Calculated properties

DD-PBE0 on HSE06 geometries predicts that interstitial C next to interstitial F in diamond cubic Si [Fd-3m] (charge 0, spin 1/2, about Cs symmetry, nucleus: Si with 4 Si at 2.32 to 2.36 Å, 3.29 Å from the atom with the most spin, mean of 2 alike) (remark: sensitive to the k-mesh; the isotropic part lacks core polarization) has an A_iso(²⁹Si) of -27.5 MHz and an anisotropic HF interaction constant b for ²⁹Si (defined by A∥ = a + 2b) of -4.58 MHz.